Simulation summary

Formula	System	Theory	Remark	Result
amorphous InGaZnO4	O atom (neighbours Ga at 1.84 Å (which has 5 O), In at 2.09 Å (5 O), In at 2.13 Å (6 O); 2.51 Å from the defect) at interstitial H (charge -1; as H on metal; nearest metals Ga at 1.8 Å, In at 2.0 Å, Ga at 2.9 Å, In at 2.9 Å and In at 3.0 Å)	r²SCAN	not checked against measurements; a learned potential made the glass; usually not the lowest form at this charge; without the cell's charged background, about 0.2 eV higher per unit of positive charge; with the core hole its sign may differ	initial-state O 1s core-level binding energy shift relative to the O average in the defect-free film -0.42 eV; initial-state chemical shift of the O 1s XPS binding energy from the same atom's defect-free value -0.92 eV
non-crystalline SiO2 with 4.1 surface OH groups per square nanometer	reaction O-H* + HfCp(NMe2)3 → O-Hf(C5H5)(NMe2)2* + HNMe2 (HfCp(NMe2)3 = (cyclopentadienyl)tris(dimethylamido)hafnium) at a full inhibitor layer of trimethoxy(phenyl)silane (bound by SiPh(OMe)3 + H* → SiC8H11O2* + CH4O; 2.1 per nm²), in-plane cell area 1.45 nm², pressure of the gas 10 Pa	transition-state theory on ωB97M-V//r2SCAN+rVV10	not checked against measurements; an unconfirmed saddle; one patch of a glass that a learned potential made; the slab has a lower form; with estimated vibrations	base-10 logarithm of the per-site net rate in s⁻¹ at 150 °C, assuming no competing reactions -5.9; base-10 logarithm of the per-site net rate in s⁻¹ at 250 °C, assuming no competing reactions -6.0; base-10 logarithm of the per-site net rate in s⁻¹ at 350 °C, assuming no competing reactions -6.1